rev-vdW-DF2//r²SCAN+rVV10 predicts that the reaction O-WF5* + iPrOH → O-WF4(OiPr)* + HF (co-reactant's ligand exchange; following O-H* + WF6 → O-WF5* + HF; the grafted W is bonded to one O of the surface) on α-cristobalite SiO2(101) with a single-silanol surface concentration of 4.9 × 10¹⁴ cm⁻² (lateral cell size 1.63 nm²) (remark: not checked against measurements) has a ΔE_ads of the pre-reaction complex (negative when bound) of -0.90 eV, a net energy change from isolated reactants to isolated products of -0.34 eV, an overall reaction energy at the most favourable site found (isolated reactants → isolated products) of -0.44 eV, a pre-desorption reaction energy E_rxn (vs. separated reactants) of -0.60 eV and a ΔE for desorption of the volatile product of 0.25 eV. HSE06-D3(BJ)//r²SCAN+rVV10 with a ωB97M-V cluster correction predicts that the reaction Si-H* + AlMe2Cl → Si-Me* + AlHMeCl (ligand's swap with surface hydrogen) on H:Si(100)-2×1 with both atoms of every dimer singly terminated (lateral cell size 1.18 nm²) (remark: not checked against measurements) has a ΔE_ads of the pre-reaction complex (negative when bound) of -0.64 eV, a net energy change from isolated reactants to isolated products of 0.03 eV, a pre-desorption reaction energy E_rxn (vs. separated reactants) of -0.56 eV and a ΔE for desorption of the volatile product of 0.59 eV.